First-principles data

We ran DFT-r2SCAN on Co7Ti5 (P-3m1) (remark: doubtful) and found that its net spin moment is 0.41 μ_B/atom.
When the (100) surface of Sr3V2O8 (C2) (8.7 Å film) is calculated with DFT-r2SCAN (remark: doubtful: it includes the strain energy of another functional's geometry), the surface energy per unit area is 0.79 J m⁻².
When a sheet of WMoS2Te2 (Pm) (1 layer) is calculated with r2SCAN+D3(BJ) (remark: doubtful), the ionization potential (IP) is 5.95 eV.
When the neutral point defect V_Na (site 4 of 4) in FeNa4O3 (Cc) (32 atoms per supercell) is calculated with optB88-vdW, the theoretical largest gap near E_F is 0.373 eV and the theoretical HOMO-LUMO energy gap ΔE_HL is 0.024 eV.
We ran MACE-MPA-0 (machine-learned potential) on NiScMg (P-62m) and found that its lowest optical phonon frequency at Γ (imaginary shown as negative) is 98.22 cm⁻¹.
We ran SG4 on the (110) surface of TiNb2Mo (Fm-3m) (11.3 Å film) (remark: doubtful) and found that its DOS within ~0.2 eV of E_F is 1.506 states/eV per atom.
When OsBaF6 (R-3) is calculated with DFT-PBEsol (remark: without LO-TO splitting), the highest phonon wavenumber at q = 0 (without LO–TO splitting) is 617 cm⁻¹.
We ran DFT-PBEsol on a (10-10)-oriented β-diniobium carbide surface (6.2 Å thick layer) and found that its DOS within ~0.2 eV of E_F is 0.630 states/eV per atom.
When a (110)-oriented Ni2FeMn surface (Pmmm) (6.0 Å thick layer) is calculated with DFT-PBEsol (remark: not the ground state), the mean distance to the closest neighbouring atom is 2.425 Å, the height difference between the highest and lowest nuclei in the film is 4.459 Å and the shortest interatomic distance is 2.406 Å.
We ran rVV10 on the point defect Se_S (site 1 of 4) in TaMo2TiS8 (P-6m2) (12.5% Se-doped) and found that its DOS within ~0.4 eV of E_F is 0.346 states/eV per atom.
When a neutral Ta-on-W antisite in Ta3W (R-3m) (32-atom cell) is calculated with DFT-PBEsol, the DOS within ~0.4 eV of E_F is 1.060 states/eV per atom.
When the neutral point defect V_S (3-fold site) in a sheet of Sb2STe2 (40 atoms per supercell) is calculated with DFT-r2SCAN (remark: doubtful: the cells may differ in a second way, such as a distortion that only some of them made, so their differences needn't come from the stated change), the theoretical largest gap near E_F is 1.028 eV and the theoretical HOMO-LUMO energy gap ΔE_HL is 1.028 eV.
We ran DFT-r2SCAN on a (110)-oriented ZnAgSr2 surface (P4/mmm) (10.9 Å thick layer) and found that its work function φ is 2.71 eV.
When AgYCa2Se4 (P2/m) is calculated with DFT-HSE06, the theoretical band gap is 1.75 eV.
We ran DFT-PBEsol on a (111)-oriented Cu2Co surface (Fm-3m) (12.5 Å thick layer) and found that its work function φ is 4.93 eV.
We ran SOGGA on Nb substituting for Hg in stannite Cu2HgGeS4 (I-42m) (1 in 5) (remark: doubtful: the moment doesn't fit the electron count, so bands are partly filled on this k-mesh) and found that its total spin magnetic moment of the cell is 0.702 μB and its maximum local spin moment is 0.490 μB.
When AlIn3N2As2 (Pm) is calculated with DFT-r2SCAN, the theoretical band gap is 0.00 eV.
When InGaSb2 (I-42d) is calculated with DFT-r2SCAN, the formation enthalpy is -0.23 eV per atom.
When HfPd3Ga2 (P-3m1) is calculated with DFT-r2SCAN, the lattice parameter along the a axis is 4.440 Å and the unit-cell parameter c is 11.04 Å.
When VCsS3 (P-1) is calculated with DFT (LDA), the net spin moment is 0.05 μ_B/atom.
We ran DFT-HSE06 on the neutral point defect V_Sn in SnLaSe (I4/mmm) (30-atom simulation cell, with respect to the elemental phases) (remark: doubtful: it includes the strain energy of another functional's geometry) and found that its ΔE_f is 1.02 eV.
When V5Cr6MoGe4 (C2) is calculated with DFT-PBEsol, the atomic volume is 12.4 A^3/atom.
We ran MS1 on Br substituting for O (3-fold site) in Pb3O4 (Pbam) (1 in 16) (remark: doubtful: it includes the strain energy of another functional's geometry) and found that its substitutional energy is 1.89 eV.
When a (010)-oriented GaInSc3N5 surface (Imm2) (9.0 Å thick layer) is calculated with r2SCAN+rVV10, the surface energy per unit area is 1.34 J m⁻².
We ran DFT-HSE06 on a (110)-oriented PdMn2Hf3 surface (P4/mmm) (4.5 Å thick layer) and found that its net spin moment is 0.78 μ_B/atom.
We ran DFT-r2SCAN on Al substituting for In (site 4 of 4) in ScIn4N5 (Cm) (1 in 12) and found that its substitutional energy is -2.72 eV.
We ran DFT (LDA) on a (10-11)-oriented Ag2SrTe2 surface (P-3m1) (7.1 Å thick layer) and found that its EA is 3.24 eV.
When the neutral point defect V_Rb in AuMgRbTe2 (C2/m) (30-atom simulation cell, with respect to the elemental phases) is calculated with DFT-HSE06 (remark: doubtful: it includes the strain energy of another functional's geometry), the ΔE_f is 3.36 eV.
We ran DFT (LDA) on the (11-20) surface of AlBAs2 (R3m) (9.2 Å film) and found that its ionization potential (IP) is 5.21 eV.
We ran HSE03 on a (010)-oriented AuLaS2 surface (C2/m) (4.6 Å thick layer) and found that its theoretical smallest valence-to-conduction band gap at the same k-point is 3.071 eV.
When Ag substituting for Pd in YPdAl5 (P4/mmm) (1 in 4) is calculated with DFT-PBEsol, the DOS within ~0.4 eV of E_F is 0.329 states/eV per atom.
We ran HSE12 on a (10-11)-oriented Mg2SrF6 surface (P-31m) (13.6 Å thick layer) and found that its EA is 1.16 eV.